DFT results

Formula  Space group  Theory  net magnetization [μB/atom]
Li6MgTe4  P-4m2, No. 115  r2SCAN  0.00
Be6BN4  P3m1  r2SCAN  0.00
Mg2TlSn2As5  P-4, No. 81  r2SCAN+rVV10  0.00
KCuIr2S4  R3m, No. 160  HSE06  0.00